{"formula": "HCHO adsorbed on Ru(0001) precovered with 1.3 hfac per nm²", "case": "1.59 nm² cell, hfac: hexafluoroacetylacetonate", "xc": "RPBE//rev-vdW-DF2", "remark": "the same calculation in rev-vdW-DF2 missed its lab check on clean surfaces; the clean surface's cell may differ in width", "change in adsorption energy from the clean surface (positive if weaker) [eV]": 0.01}